| formula | symmetry | case | method | density of states within about 0.4 eV of the Fermi level [states/eV per atom] | largest spin moment on one atom [μB] | largest orbital moment on one atom, in size [μB] | energy relative to the ferromagnetic start [meV per Fe atom] |
|---|---|---|---|---|---|---|---|
| intermetallic PtPd₃Fe₄ | I4/mmm | magnetic moments reversed on every other (001) plane | PBEsol+SOC | 0.996 | 2.878 | 0.071 | 50.64 |